{"formula": "(10-10) Bi2AuSb surface", "sg": "R-3m", "case": "3.7 Å thick film", "xc": "LDA", "work function Φ [eV]": 4.57}
{"formula": "Mo2Nb6Hf", "case": "(001)-oriented film, ≈9-Å-thick layer with the outermost Nb substituted by Ti, indices in the ordered crystal's lattice basis", "xc": "PBEsol", "work function Φ [eV]": 3.45}
{"formula": "HfPd4Al3", "sg": "R-3m", "case": "(11-20) surface, 11.0 Å film", "xc": "HSE06", "work function Φ [eV]": 4.46}
{"formula": "Ni2Si", "case": "(100) film, about 8 Å thick, with Pd for the outermost Ni", "xc": "PBEsol", "work function Φ [eV]": 4.86}